cleavage of MoOCl4* into MoCl4* + O* on a tetragonal MoSi2(112) slab terminated by Si and pre-covered by 6.5 CH3 per nm² (1.24 nm² surface supercell) was studied in RPBE//rev-vdW-DF2 (remark: the surface itself rearranges; the layer rearranges into a higher form than its reference, and a lower one may exist; an adsorbed state may be short-lived; the layer has a lower arrangement that the search missed; the saddle has no imaginary mode on a rigid slab; may include a further rebuilding of the surface; the reactant is unbound in this method, so this means little), where its forward activation barrier from the adsorbed reactant equals 0.86 eV. the reaction SiH3N(CH3)2* → SiH2N(CH3)2* + H* on Si-terminated PtSi(011) (axes b < a < c) precovered with 3.8 PF3 per nm² (1.58 nm² surface supercell) was studied in rev-vdW-DF2 (remark: this method missed its lab check on clean surfaces' barriers; the layer rearranges into a lower form than its reference; counts from the reactant's rearranged layer), where its forward activation barrier from the adsorbed reactant equals 0.83 eV. the reaction Hf(CH3)2Cp2* → Hf(CH3)Cp2* + CH3* on Hf/N-terminated HfN(100) was studied in r2SCAN+rVV10//rev-vdW-DF2 (remark: the same calculation in rev-vdW-DF2 missed its lab check; an adsorbed state has a lower form, perhaps behind a barrier), where its forward activation barrier from the adsorbed reactant equals 0.60 eV. MoOCl3* → MoCl3* + O* on Mo(110) precovered with 10.7 CO/nm² (1.12 nm² surface supercell) was studied in RPBE//rev-vdW-DF2 (remark: an adsorbed state may be short-lived; it may split as it lands; the saddle has no imaginary mode on a rigid slab; an earlier saddle may be higher; the reactant is unbound in this method, so this means little), where its forward activation barrier from the adsorbed reactant equals 0.19 eV. Within r2SCAN+rVV10//rev-vdW-DF2, the reaction AlH(iPr-amd)* → Al(iPr-amd)* + H* on Al-terminated NiAl(100) (iPr-amd: N,N'-diisopropylacetamidinate) (remark: the same calculation in rev-vdW-DF2 missed its lab check) is found to have a forward activation barrier from the adsorbed reactant of 1.29 eV. the reaction HfCp2* → Hf(Cp)* + (Cp)* on Si-terminated HfSi(210) (axes b < c < a) was studied in optB88-vdW//rev-vdW-DF2 (remark: the same calculation in rev-vdW-DF2 missed its lab check; DFT didn't follow the whole path), where its forward activation barrier from the adsorbed reactant equals 0.59 eV. the reaction CH3CH2CH2CH* → CH3CH2CH2C* + H* on Al/Cu-terminated θ-CuAl2(101) was studied in rev-vdW-DF2 (remark: this method missed its lab check), where its forward activation barrier from the adsorbed reactant equals 1.14 eV. Within rev-vdW-DF2, the reaction AlI4* → AlI3* + I* on Al/Cu-terminated η2-CuAl(001) (axes b < c < a) (remark: this method missed its lab check) is found to have a forward activation barrier from the adsorbed reactant of 0.03 eV. scission of surface-bound SiH3SiH2 into surface-bound SiH3 and SiH2 on the Si/Ti termination of Ti5Si3(0001) was studied in RPBE//rev-vdW-DF2 (remark: the program warned about an electronic state; an earlier saddle may be higher), where its forward activation barrier from the adsorbed reactant equals 0.66 eV. Within r2SCAN+rVV10//rev-vdW-DF2, the reaction Si2H6* → SiH3SiH2* + H* on Ni-terminated δ-Ni2Si(100) (axes b < a < c) precovered with 13.4 Si per nm² (1.05 nm² cell) (remark: the same calculation in rev-vdW-DF2 missed its lab check on clean surfaces' barriers; the surface itself rearranges) is found to have a forward activation barrier from the adsorbed reactant of 0.31 eV, a reverse reaction barrier with respect to separately adsorbed products of 2.25 eV and an energy of the activated complex relative to the reactant in the gas phase of -0.13 eV. Within RPBE//rev-vdW-DF2, the reaction CH3C(CH)CH3* → CH3C(C)CH3* + H* on Si-terminated Mo5Si3(110) is found to have a forward activation barrier from the adsorbed reactant of 0.91 eV. Zn(C2H5)2Cl(ads) → Zn(C2H5)Cl(ads) + C2H5(ads) on W(110) was studied in RPBE//rev-vdW-DF2 (remark: a bond is so stretched that an adsorbate may be little more than its pieces; the path may not begin at the reactant's pose; a reactant or product has no intact minimum; further bonds break past the saddle), where its forward activation barrier from the adsorbed reactant equals 0.04 eV. Within RPBE//rev-vdW-DF2, CHNH(ads) → CH(ads) + NH(ads) on ScSi(010) (Sc/Si termination, cell axes c < a < b) is found to have a forward activation barrier from the adsorbed reactant of 1.18 eV. NH3* → NH2* + H* on Ru(0001) with 1.3 hfac ligands per nm² preadsorbed (1.59 nm² cell, hfac: hexafluoroacetylacetonate) was studied in rev-vdW-DF2 (remark: this method missed its lab check on clean surfaces' barriers), where its forward activation barrier from the adsorbed reactant equals 1.56 eV and its reverse reaction barrier with respect to separately adsorbed products equals 1.32 eV. Within RPBE//rev-vdW-DF2, the surface step SiH3N(CH3)2* → N(CH3)2* + SiH3* on Si-terminated C54-TiSi2(111) with a preadsorbed I coverage of 5.9 nm⁻² (1.36 nm² surface supercell) (remark: an adsorbed state may be short-lived; the layer has a lower arrangement that the search missed; the surface itself rearranges; the reactant is unbound in this method, so this means little) is found to have a forward activation barrier from the adsorbed reactant of 1.51 eV. the reaction Co(acac)3* → Co(CH3C(O)CHC(CH2)O)(acac)2* + H* on Si-terminated CoSi2(111) precovered with 5.4 Cl per nm² (1.49 nm² cell, acac: acetylacetonate) was studied in optB88-vdW//rev-vdW-DF2 (remark: the same calculation in rev-vdW-DF2 missed its lab check on clean surfaces' barriers), where its forward activation barrier from the adsorbed reactant equals 1.01 eV and its coverage-induced shift of the transition-state energy from its clean-surface value, both relative to the gas phase equals -0.39 eV. Within optB88-vdW//rev-vdW-DF2, CH3CHCH2N(CH3)CH3* → CH3CHCH2* + N(CH3)2* on Al-terminated Ni2Al3(10-11) (remark: the same calculation in rev-vdW-DF2 missed its lab check) is found to have a forward activation barrier from the adsorbed reactant of 1.13 eV. the reaction cyclo[C(CHCH3)CHCHCHCH]* → cyclo[C(CHCH2)CHCHCHCH]* + H* on Rh(100) was studied in rev-vdW-DF2 (remark: this method missed its lab check), where its forward activation barrier from the adsorbed reactant equals 0.39 eV and its energy of the activated complex relative to the reactant in the gas phase equals -3.63 eV. the reaction Ru(Me-amd)2(CO)2* → Ru(CH3NC(CH3)NCH2)(Me-amd)(CO)2* + H* on Al-terminated RuAl(100) precovered with 1.9 Me-amd per nm² (1.61 nm² cell, Me-amd: N,N'-dimethylacetamidinate) was studied in rev-vdW-DF2 (remark: this method missed its lab check on clean surfaces' barriers), where its forward activation barrier from the adsorbed reactant equals 1.32 eV. the reaction cyclo[CH(O)CHCHCH2CHCH]* → cyclo[CH(O)CHCHCHCHCH]* + H* on Ir(100) was studied in rev-vdW-DF2 (remark: this method missed its lab check), where its forward activation barrier from the adsorbed reactant equals 0.64 eV. the reaction Mo((CH3)3CN)(N(CH3)2)2* → Mo((CH3)3CN)(N(CH3)2)* + N(CH3)2* on Mo/N-terminated β-Mo2N(001) was studied in r2SCAN+rVV10//rev-vdW-DF2 (remark: the same calculation in rev-vdW-DF2 missed its lab check; the program warned about an electronic state; only an estimate, as no saddle converged), where its forward activation barrier from the adsorbed reactant equals 0.51 eV. Within r2SCAN+rVV10//rev-vdW-DF2, Al–N(CH3)2 bond scission in adsorbed Al(N(CH3)2)2(EtCp) giving Al(N(CH3)2)(EtCp)* + N(CH3)2* on CoAl(110) with mixed Al/Co termination (remark: the same calculation in rev-vdW-DF2 missed its lab check; an adsorbate's ring lies on the surface, and has nearly left its metal; the slab's lower magnetic state isn't used) is found to have a forward activation barrier from the adsorbed reactant of 0.97 eV. the reaction MoOBr* → MoBr* + O* on Si-terminated Mo3Si(110) precovered with 17.7 Si per nm² (1.35 nm² cell) was studied in RPBE//rev-vdW-DF2 (remark: the surface itself rearranges; the saddle has no imaginary mode on a rigid slab; the search may have missed a lower arrangement of the layer), where its forward activation barrier from the adsorbed reactant equals 0.66 eV. the reaction Ta((CH3)3CN)(N(CH3)2)3(NH)* → Ta((CH3)3CN)(N(CH3)2)2(NH)* + N(CH3)2* on N-terminated ε-TaN(10-11) was studied in r2SCAN+rVV10//rev-vdW-DF2 (remark: the same calculation in rev-vdW-DF2 missed its lab check), where its forward activation barrier from the adsorbed reactant equals 0.76 eV.